DFT results

- interstitial hydrogen in amorphous indium tin oxide (In:Sn = 9:1), EF at CBM, ½H₂ as reference state, 153-atom structure no. 1: HISS (remark: a learned potential made the glass; the activation energy is too high, to judge by measurements on In-Ga-Zn oxides) combined formation (lowest) and long-range migration energy, E_f + Eb, in the +1 charge state 0.03 eV
- interstitial hydrogen in amorphous indium zinc oxide (In:Zn = 1:3), EF at CBM, ½H₂ as reference state, 153-atom structure no. 7: HISS (remark: a learned potential made the glass; the activation energy is too high, to judge by measurements) combined formation (lowest) and long-range migration energy, E_f + Eb, in the +1 charge state 0.20 eV